Calculated properties

crystal & case & method & remark & result \\
\hline
amorphous Si$_{3}$N$_{4}$ with surface densities of 4.3 NH$_{2}$ and 4.3 NH per nm² & WF6 adsorbed, surface cell area 1.16 nm² & r2SCAN+rVV10 & one patch of a glass that a learned potential made; the adsorbed molecule has a nearly broken bond; the slab has a lower form & change in the cell's dipole moment on adsorption (positive if its positive end points outward) -0.74 e Å; zero-point energy correction to the adsorption energy 0.12 eV; adsorption entropy ΔS$_{ads}$ at 250 °C and 1 bar, harmonic approximation -212 J/(mol K) \\
amorphous SiO$_{2}$ surface with an OH density of 4.1 nm⁻² & trimethylgallium adsorbed, surface cell area 1.45 nm² & r2SCAN+rVV10 & one patch of a glass that a learned potential made; the slab has a lower form & change in the cell's dipole moment on adsorption (positive if its positive end points outward) 0.13 e Å; zero-point energy correction to the adsorption energy 0.08 eV; adsorption entropy ΔS$_{ads}$ at 250 °C and 1 bar, harmonic approximation -187 J/(mol K) \\
TiN(111) surface with a full O monolayer at bulk-continuation N sites, one in three O present as O-H & HfI4 adsorbed, surface cell area 0.93 nm² & r2SCAN+rVV10 & - & change in the cell's dipole moment on adsorption (positive if its positive end points outward) -1.01 e Å; ΔWF upon adsorption 1.96 eV; zero-point energy correction to the adsorption energy 0.01 eV; adsorption entropy ΔS$_{ads}$ at 250 °C and 1 bar, harmonic approximation -198 J/(mol K) \\